PBEsol on HSE06 geometries predicts that C on O's site in monoclinic ZrO2 (space group P21/c) (charge +3, spin 1/2, on the O site with 3 Zr at a mean 2.09 Å, about C1 symmetry, nucleus: Zr with 7 O at 2.09 to 2.23 Å, 2.92 Å from the atom with the most spin) has a quadrupole coupling eQVzz/h of ⁹¹Zr of 26.5 MHz and a net spin on the atom (in its Voronoi cell) of 0.012 electrons.